Crystal, Symmetry, Case, Theory, Remark, Electron affinity [eV]
MoO2Cl2, -, "fluorine substituting for oxygen (FO) (site 2 of 2) in a sheet, 1 out of 8", GGA-PBEsol, -, 6.17
Al3As2Sb, Pmn21, "(100) surface, 12.4 Å film", DFT-LDA, -, 4.34
Ge5Te6, C2/m, "(110) surface, 11.6 Å film", r2SCAN meta-GGA, -, 4.55
Sr3AsBi, Pmmn, "(100) surface, 9.6 Å film", HSE06 hybrid DFT, -, 3.44
SrTeO4, C2/c, "(001) surface, 4.1 Å film", HSE03, -, 3.75
AgInSe2, -, "(11-20) film, about 9 Å thick (on the ordered crystal's own axes), with S for the outermost Se", BEEF-vdW, -, 5.06
Sr5O4, I4/m, "(001) surface, 10.4 Å film", HSE06 hybrid DFT, -, 1.62
Y2MgF8, "C2/m, #12", "(1 1 0) facet, 11.0 Å slab", mBEEF, -, 1.68
Tl2HgSe2, Pbam, "(010) surface, 17.1 Å film", HISS, -, 4.33
BaAgBi, P-6m2, "(11-20) surface, 4.9 Å film", r2SCAN+SOC, -, 2.75
Cs5HF4, "I4/m, #87", "(1 1 0) facet, 13.4 Å slab", HSE12s, -, 0.53
Cs2TlAs, P21/m, "(010) surface, 5.0 Å film", GGA-PBEsol, -, 1.15
SrHOBr, "P6_3mc, #186", "(11-20) facet, 10.4 Å slab", HSE06 hybrid DFT, -, 1.50
SnCaSr, "F-43m, #216", "(1 1 0) facet, 8.2 Å slab", TASK, -, 1.89
GeS, -, "Al substituting for Ge in a sheet, 1 in 16", HSE06 hybrid DFT, doubtful, 4.00
Sr2PdO3, Immm, "(010) surface, 8.0 Å film", revTPSS, -, 2.98
BeRb4P2, -, "(11-20) thin film, ~9 Å thick, indexed on the ordered crystal's axes, outermost Be replaced by Sn", r2SCAN meta-GGA, -, 2.29
GaAuS2, "Cc, #9", "(0 1 0) facet, 12.6 Å slab", r2SCAN meta-GGA, -, 3.90
BiCoRbCl6, "P312, #149", "(11-20) facet, 6.7 Å slab", r2SCAN+rVV10, -, 4.60
ZrSeTe, P63mc, "sheet, 3 layers", HSE06+D3(BJ), -, 4.87
ScGeBiTe4, "R3m, #160", "two-dimensional structure, 1L", HSE06 hybrid DFT, doubtful, 4.90
HgCd4S4Se, "Imm2, #44", "(1 0 0) facet, 8.3 Å slab", r2SCAN meta-GGA, -, 4.39
Ga3NP2, "I-4m2, #119", "(1 0 0) facet, 7.3 Å slab", PBEsol+D3(BJ), -, 4.49
ordered In0.5Ga0.5Se, "C2/m, #12", "two-dimensional structure, 1L", SCAN+rVV10, -, 4.08